First-principles data

Within ωB97X-D3(BJ), the saddle point for the gas-phase AlH(CH₃)₂ + CH₃SH → Al(CH₃S)(CH₃)₂ + H₂ protonolysis reaction (singlet path) is found to have an interatomic distance R(Al-H) of the cleaving bond of 1.74 Å, a MBO of the breaking Al–H bond of 0.57, an interatomic distance R(H-S) of the cleaving bond of 1.58 Å, a MBO of the breaking H–S bond of 0.49, a r(Al–S) for the bond being formed of 2.38 Å and an Al–S Mayer bond order (forming bond) of 0.66.